Calculated properties

formula & symmetry & method & result \\
\hline
SrZnO$_2$ & #152 & MACE-MPA-0 (machine-learned potential) & C44 31.12 GPa; ν$_H$ 0.350; polycrystalline longitudinal sound velocity 5.114 km s⁻¹; transverse acoustic velocity v$_T$ in polycrystalline form 2.456 km s⁻¹; Debye characteristic temperature from elastic data 327.5 K \\
Y$_6$Hg$_2$AlIn$_3$ & #107 & PET-MAD-S 1.6 (machine-learned potential) & C44 40.17 GPa; ν$_H$ 0.335; polycrystalline longitudinal sound velocity 3.536 km s⁻¹; transverse acoustic velocity v$_T$ in polycrystalline form 1.763 km s⁻¹; Debye characteristic temperature from elastic data 199.5 K \\
BaSrPtSi & #160 & MACE-MPA-0 (machine-learned potential) & C44 4.10 GPa; ν$_H$ 0.296 \\
Ta$_2$ZrSi$_2$C$_5$ & #156 & PET-MAD-S 1.6 (machine-learned potential) & C44 26.63 GPa; ν$_H$ 0.348; polycrystalline longitudinal sound velocity 6.245 km s⁻¹; transverse acoustic velocity v$_T$ in polycrystalline form 3.017 km s⁻¹; Debye characteristic temperature from elastic data 429.1 K \\